Computed values

| Crystal | Space group | Method | Density of states N(E) averaged over approximately EF ± 0.2 eV [states/eV per atom] |
|---|---|---|---|
| PbSnGe2 | No. 160 | r2SCAN | 0.078 |